First-principles data

According to r²SCAN+rVV10 shifted to the HSE06 gap, Tl2GdP2S7 (space group C2/m, no. 12) has a real part of the refractive index at 589 nm with the electric field 20° off the a axis of 2.46, a nb(589 nm) of 2.58 and a principal refractive index at 589 nm (axis inclined 39° to c) of 2.59.

At the r²SCAN shifted to the HSE06 gap level, KAg2ZnF5 (space group Immm, no. 71) shows an index of refraction along a at a wavelength of 589 nm of 1.62, a nb(589 nm) of 1.61 and a refractive index at 589 nm for light polarized along c of 1.63.

According to r²SCAN+rVV10 shifted to the HSE06 gap, K3TaSe2S2 (space group Fmm2, no. 42) has an index of refraction along a at a wavelength of 589 nm of 2.19, a nb(589 nm) of 2.24 and a refractive index at 589 nm for light polarized along c of 2.19.

According to r²SCAN+rVV10 shifted to the HSE06 gap, C14H17ClN2O3 (space group P-1) has a real part of the refractive index at 589 nm with the electric field 12° off the a axis of 1.55, a refractive index n for 589 nm light polarised nearly perpendicular to (010) of 1.86 and a refractive index at 589 nm for light polarized along c of 2.35.

At the r²SCAN shifted to the HSE06 gap + spin-orbit coupling level, Rb3NaAu2Bi2 (space group Pm, no. 6) shows a real part of the refractive index at 589 nm with the electric field 32° off the a axis of 2.82, a nb(589 nm) of 4.33 and a principal refractive index at 589 nm (axis inclined 50° to c) of 4.38.

According to r²SCAN+rVV10 shifted to the HSE06 gap, Cs2LiAuCl6 (space group I4/mmm, no. 139) has a n(E ⊥ c) at 589 nm of 2.32 and a refractive index at 589 nm for light polarized along c of 1.89.

According to r²SCAN shifted to the HSE06 gap + spin-orbit coupling, K2PtC2 (space group P-3m1, no. 164) has a n(E ⊥ c) at 589 nm of 2.06 and a refractive index at 589 nm for light polarized along c of 4.38.

At the r²SCAN+rVV10 shifted to the HSE06 gap level, C24H16Cu2FeI4N8 (space group P-1) shows a real part of the refractive index at 589 nm with the electric field 23° off the a axis of 1.86, a refractive index at 589 nm in a direction 15° from the b axis of 2.03 and a principal refractive index at 589 nm (axis inclined 26° to c) of 2.24.